Task: estimate the DFT-PBE result for AsP3Zn6 in R-3m.
Answer: calculated energy gap 0.00 eV

Task: estimate the GFN1-xTB (tight binding) result for Si7Sn in I-42m.
Answer: calculated energy gap 0.00 eV

Task: estimate the GW (G0W0@PBE) result for B1 FNa (at 2 GPa).
Answer: calculated energy gap 11.15 eV
Experimentally, FNa (Fm-3m) at ambient pressure has a band gap of 11.5 eV (approximate value).

Task: estimate the WC result for C3Ge2NbSi4 in P3m1 (at 12 GPa).
Answer: calculated energy gap 0.00 eV